Pt1 Ru7 in Fmm2, +2% uniaxial strain along [010], other dimensions held by WC => average DOS within approximately ±0.2 eV of the Fermi level 0.933 states/eV per atom